NiCu4 in I4/m, -1.2% biaxial strain in the (001) plane
functional: EAM (force field)
strain energy per atom: 1.616 meV per atom
average in-plane stress (tensile positive): -1.895 GPa

GaB2N2P in I-4m2, -0.5% biaxial strain in the (110) plane
functional: SCAN
strain energy per atom: 0.784 meV per atom
average in-plane stress (tensile positive): -2.411 GPa

CoNiGeSi3 in R3m, -0.8% uniaxial strain along [0001]
functional: SevenNet-l3i5 (machine-learned potential)
strain energy per atom: 0.292 meV per atom
uniaxial stress (tension positive): -0.863 GPa

barium triselenide (BaSe3) in P-42_1m, +3.6% uniaxial strain along [100], other dimensions held
functional: PET-MAD-S 1.6 (machine-learned potential)
strain energy per atom: 6.032 meV per atom
uniaxial stress (tension positive): 1.755 GPa

BaScGeF in P4/nmm, +1% biaxial strain in the (110) plane
functional: DFT (r2SCAN)
strain energy per atom: 1.301 meV per atom
average in-plane stress (tensile positive): 0.809 GPa

HP-Bi2O3 in P31c, +1.6% biaxial strain in the (10-10) plane
functional: r²SCAN+rVV10+SOC
strain energy per atom: 2.624 meV per atom
average in-plane stress (tensile positive): 1.599 GPa

GaAlBAs3 in P3m1, -3% biaxial strain in the (0001) plane
functional: DFT (r2SCAN)
strain energy per atom: 21.84 meV per atom
average in-plane stress (tensile positive): -6.193 GPa

Zn4SSe3 in P3m1, -1% biaxial strain in the (0001) plane
functional: DFT (r2SCAN)
strain energy per atom: 1.936 meV per atom
average in-plane stress (tensile positive): -1.435 GPa

Ba3SrHf4O12 in Amm2, +2.4% biaxial strain in the (001) plane
functional: DFT-PBEsol
strain energy per atom: 14.90 meV per atom
average in-plane stress (tensile positive): 6.877 GPa

O1-nickel dioxide in P-3m1, +1.5% uniaxial strain along [1-100], other dimensions held
functional: optPBE-vdW
strain energy per atom: 2.051 meV per atom
uniaxial stress (tension positive): 4.695 GPa

FrK4Br5 in Immm, +2.4% uniaxial strain along [010]
functional: DFT-PBEsol
strain energy per atom: 1.893 meV per atom
uniaxial stress (tension positive): 0.629 GPa

wurtzite CdS in P63mc, +0.5% uniaxial strain along [1-100]
functional: rSCAN
strain energy per atom: 0.090 meV per atom
uniaxial stress (tension positive): 0.248 GPa

Li2HgSnSeTe3 in Cm, +1.6% uniaxial strain along [010]
functional: DFT (r2SCAN)
strain energy per atom: 1.007 meV per atom
uniaxial stress (tension positive): 0.646 GPa

Ru3RhSn8 in P422, +2% biaxial strain in the (100) plane, other dimensions held
functional: MACE-MPA-0 (machine-learned potential)
strain energy per atom: 12.76 meV per atom
average in-plane stress (tensile positive): 4.864 GPa

GaAlB2P4 in Pm, -2.4% biaxial strain in the (100) plane, other dimensions held
functional: DFT (r2SCAN)
strain energy per atom: 18.13 meV per atom
average in-plane stress (tensile positive): -7.998 GPa

InGa5BAs7 in R3m, -3% uniaxial strain along [0001]
functional: r²SCAN+rVV10
strain energy per atom: 9.844 meV per atom
uniaxial stress (tension positive): -4.727 GPa